Simulation summary

one Ca atom on free-standing monolayer 1T-HfSe2 with one Se vacancy in the upper face, where it lands from above
functional: r²SCAN+rVV10
remark: the spin state depends on the k-mesh
Hirshfeld moment on Ca: 0.02 Bohr magnetons
total spin magnetic moment: 2 Bohr magnetons